Computed values

RPBE gives boundary diffusion of Si along the Σ5 (001) TGB in face-centered cubic Rh (remark: the same calculation in r2SCAN missed its lab check) a segregation energy from the energetically most favorable site in bulk rhodium (negative if exothermic) of -0.54 eV.